Calculated properties

1. monoclinic HfO<sub>2</sub>, pair made of Hf-site In and Hf-site Nb, total magnetization (μB): 1 for q = +1, 0 for q = 0: hybrid DFT (HSE06) (remark: such energies were too low in their lab check) vertical emission energy if radiative (electron capture at charge +1) 4.06 eV
2. baddeleyite (ZrO<sub>2</sub>), Zr-site Ag, total magnetization (μB): 0 for q = -1, 1 for q = -2: DD-r2SCAN (remark: such values missed their lab check) vertical emission energy if radiative (electron capture at charge -1) 2.44 eV, vertical photoionization energy (electron release from charge -2) 4.87 eV
3. α-Al<sub>2</sub>O<sub>3</sub> (R-3c, #167), Al-site Mn, total magnetization (μB): 4 for q = 0, 5 for q = -1: HISS (remark: such values missed their lab check) vertical emission energy if radiative (electron capture at charge 0) 3.37 eV, vertical photoionization energy (electron release from charge -1) 6.94 eV, vertical emission energy if radiative (hole capture at charge -1) 2.50 eV, vertical photoionization energy (hole release from charge 0) 6.07 eV
4. 4H-SiC, pair made of Si-site vanadium and a C-site vacancy, on the hexagonal site of C and the quasi-cubic site of Si, magnetic moment 0 μB at charge -1 and 1 μB at charge -2, metastable configuration at charge -1: DFT (r2SCAN) (remark: may be a broken-symmetry spin state; such energies were too low in their lab check) vertical emission energy if radiative (electron capture at charge -1) 0.32 eV, vertical photoionization energy (electron release from charge -2) 1.03 eV, vertical emission energy if radiative (hole capture at charge -2) 1.57 eV, vertical photoionization energy (hole release from charge -1) 2.29 eV